Calculated properties

orthorhombic Sn2GaFe6Ta3 in Immm, No. 71
functional: DFT (r2SCAN)
bulk modulus B: 161 GPa

monoclinic VB2O4 in P2_1, No. 4
functional: r2SCAN+U
bulk modulus B: 186 GPa

orthorhombic Ir2RuRe in Cmcm, No. 63
functional: DFT (r2SCAN)
bulk modulus B: 385 GPa

orthorhombic Rh2FeCuO5 in Cmc2_1, No. 36
functional: r2SCAN+U+rVV10
bulk modulus B: 165 GPa

orthorhombic VMnO4 in Imma, No. 74
functional: r2SCAN+U
bulk modulus B: 129 GPa

CeSi2O6 in P-31m
functional: DFT (r2SCAN)
bulk modulus B: 221 GPa

cubic TiNi2O4 in Fd-3m, No. 227
functional: r2SCAN+U
bulk modulus B: 196 GPa

tetragonal Ca2Al2SiO8H2 in I-42m, No. 121
functional: DFT (r2SCAN)
bulk modulus B: 98 GPa

rhombohedral ScMn2NaO4 in R-3m, No. 166
functional: r2SCAN+U
bulk modulus B: 111 GPa

trigonal Th3SeS2 in P-3m1, No. 164
functional: DFT-LDA
bulk modulus B: 129 GPa

trigonal FeLiTe2 in P-3m1, No. 164
functional: DFT (r2SCAN)
bulk modulus B: 38 GPa

Ta3Mn3C in P4/mmm
functional: DFT (r2SCAN)
bulk modulus B: 202 GPa